orthorhombic MnFeSi$_8$ [No. 65] by r2SCAN meta-GGA (remark: doubtful) → average volume per atom 14.4 Å³/atom
monoclinic IrAgCu$_2$ [No. 10] by DFT-LDA → theoretical bandgap 0.00 eV
tetragonal BaGe$_2$ [No. 141], in the BaSi$_2$ lattice by r2SCAN meta-GGA (remark: doubtful: two programs disagree under PBEsol) → (ρλ)_c 44.02 10⁻¹⁶ Ω m²
tetragonal CuAgAl$_2$Te$_4$ [No. 82] by PET-OMAD-S (machine-learned potential) → average volume per atom 28.5 Å³/atom
rhombohedral ordered CdS$_{0.25}$Se$_{0.75}$ [No. 160], (0001) plane strained biaxially by +2% by HSE06 hybrid DFT → theoretical bandgap 1.47 eV
orthorhombic Ta$_2$HfW$_5$ [No. 25] by DFT (PBEsol) → intrinsic resistivity at 300 K 61.9 μΩ-cm
rhombohedral Mg$_2$SnGeO$_6$ [No. 146] by r2SCAN meta-GGA → theoretical bandgap 4.02 eV
orthorhombic Fe$_4$Co$_2$Al$_3$Si$_3$ [No. 44] by HSE06 hybrid DFT → density of states N(E) averaged over approximately E$_F$ ± 0.4 eV 0.112 states/eV per atom, modulus of rigidity (Hill average) 169.5 GPa, polycrystalline Young's modulus (Hill) 414.6 GPa, maximum zone-centre vibrational frequency of the computational cell 442.1 1/cm, Co$_2$AlSi–Fe$_2$AlSi mixing energy (Fm$\bar{3}$m endmembers as reference) -44.47 meV per atom, VRH Poisson's ratio 0.223
trigonal CGe$_2$Si$_5$ [No. 156] by GFN1-xTB (tight binding) → average volume per atom 20.2 Å³/atom
tetragonal MnCo$_5$Pd$_2$ [No. 139] by r2SCAN meta-GGA → crystal density 9.368 g/cm3, mean nearest-neighbour (NN) spacing 2.599 angstrom, lattice constant a 5.198 angstrom, c 7.380 angstrom, ⟨d⟩ from the Pd site to its 12 NNs 2.602 angstrom
orthorhombic Ag$_8$CuNi [No. 65], (001) plane strained biaxially by -1.5% by DFT (PBEsol) → average volume per atom 15.3 Å³/atom
monoclinic Na$_2$LiTaSSe$_3$ [No. 8] by r2SCAN meta-GGA → mean bond length at the Li site for 4-fold coordination 2.580 angstrom, mean bond length at the Na site for 4-fold coordination 2.918 angstrom
Ga2Se2Te [Immm] by DFT (PBEsol) → formation energy -0.28 eV/atom
rhombohedral BeCd$_5$Te$_6$ [No. 146] by DFT (PBEsol) → lowest zone-center optical phonon frequency (negative if imaginary) 30.13 1/cm
rhombohedral Sn$_4$P$_7$N [No. 146] by r2SCAN meta-GGA → crystal density 4.918 g/cm3, mean nearest-neighbour (NN) spacing 2.199 angstrom, lattice constant a 8.731 angstrom, c 10.83 angstrom, nearest-neighbor distance averaged over N atoms 1.700 angstrom, nearest-neighbor distance averaged over P atoms 2.069 angstrom
tetragonal Ag$_2$TeI$_4$ [No. 87], (100) plane strained biaxially by +1.6% by r2SCAN meta-GGA → average volume per atom 38.3 Å³/atom
hexagonal LiSrP [No. 187], (11$\bar{2}$0) plane strained biaxially by +2.4% by r2SCAN meta-GGA → lowest zone-center optical phonon frequency (negative if imaginary) 112.4 1/cm
tetragonal SnSi$_5$ [No. 119], uniaxial strain ∥ [110]: +3.6%, transverse dimensions constant by rMGGAC → theoretical minimum direct band gap 0.651 eV
KMnO2 [P2/c] by HSE06 hybrid DFT (remark: doubtful: it includes the strain energy of another functional's geometry) → formation energy -1.78 eV/atom
La4N2O3 [C2/m] by DFT (PBEsol) → theoretical bandgap 1.54 eV
tetragonal TaAu$_4$ [No. 87] by SG4 → average volume per atom 16.9 Å³/atom
rhombohedral CdPb$_3$S$_4$ [No. 160], 0.5 GPa by HSE06 hybrid DFT → theoretical bandgap 1.51 eV
monoclinic HfSe$_2$I$_2$ [No. 12] by PET-OMat-S+D3(BJ) (machine-learned potential) (remark: without LO-TO splitting) → highest Γ-point phonon frequency 302 1/cm
monoclinic HfSnGe$_2$O$_8$ [No. 12] by AM05 → harmonic mean of the directional hole effective masses 1.515 m_0
tetragonal VSb$_2$ [No. 140], (110) plane strained biaxially by -3% by HSE06 hybrid DFT → density of states N(E) averaged over approximately E$_F$ ± 0.2 eV 0.421 states/eV per atom, E$_{strained}$ − E$_{unstrained}$ 31.97 meV per atom, ⟨σ$_∥$⟩ (tension positive) -9.221 GPa
hexagonal VWSe$_2$Te$_2$ [No. 187] by rVV10+SOC → magnetization M 0.16 μB/atom
hexagonal NbNiCuAl [No. 186] by DFT (PBEsol) (remark: without LO-TO splitting) → highest Γ-point phonon frequency 372 1/cm
SnCd5Se5Te [P3m1] by r2SCAN meta-GGA (remark: doubtful) → average volume per atom 24.5 Å³/atom
rhombohedral Sc$_2$PbSnO$_6$ [No. 146], (0001) plane strained biaxially by +3% by r2SCAN meta-GGA (remark: without LO-TO splitting) → highest Γ-point phonon frequency 625 1/cm
4H-Au [No. 194] by HSE06 hybrid DFT (remark: without LO-TO splitting) → highest Γ-point phonon frequency 139 1/cm
cubic NbIrSi [No. 216] by r2SCAN meta-GGA → theoretical bandgap 0.70 eV
cubic Cr$_3$W$_5$ [No. 229] by rMS-RPBEl → formation energy 0.09 eV/atom